Calculated properties

With PBE+D3(BJ), we obtain for Sr3Co2O5Cl2 [I4/mmm] (+1.5% uniaxial strain along [110], other dimensions held) an average nearest-neighbor distance of 2.252 Å, a min. Co–1NN distance of 1.834 Å and a maximum distance from Co to its first-shell neighbors of 1.949 Å. With MACE-MPA-0 (machine-learned potential), we obtain for Mo5Co3Pt2 [P4/mmm, No. 123] a G_VRH of 118.6 GPa, an isotropic Young's modulus in the Voigt–Reuss–Hill (VRH) scheme of 311.8 GPa, a second-order elastic constant C11 of 450.0 GPa, a second-order elastic constant C12 of 172.6 GPa, a second-order elastic constant C13 of 199.6 GPa and a second-order elastic constant C33 of 479.5 GPa.